DFT results

compound & symmetry & case & theory & result \\
\hline
AlTa$_{3}$N & #63 & (023) face & r2SCAN & surface energy 2.46 J/m² \\
CuReO4 & Cmcm & - & r2SCAN+U+rVV10 & magnetization M 0.00 Bohr magnetons per atom \\